r2SCAN ΔSCF predicts that Ag_Si in alpha-quartz silica (P3₂21, #154) (charge -1, atom: O with 1 Si at 1.60 Å and 1 Ag at 1.97 Å, 2.0 Å from the defect) (remark: such values missed their lab check) has an O 1s core-level shift relative to the perfect crystal of -2.92 eV, an O 1s BE shift due to initial-state effects, relative to the perfect lattice of -1.61 eV and a screening contribution to the O 1s binding-energy shift with respect to the pristine crystal of -1.31 eV.

LAK ΔSCF on r2SCAN geometries gives an O atom (neighbours Zn at 1.92 Å (which has 4 O), In at 2.04 Å (4 O), In at 2.11 Å (5 O); 3.0 Å from the defect) at an O vacancy (charge 0; the missing O was bonded to 2 In and 1 Ga; nearest metals Ga at 1.6 Å, In at 1.8 Å, In at 2.4 Å, Ga at 3.4 Å and In at 3.6 Å) in amorphous InGaZnO4 of low density (4.75 g/cm³) (remark: not checked against measurements; a learned potential made the glass) an O 1s core-level binding energy shift relative to the O average in the defect-free film of -0.12 eV.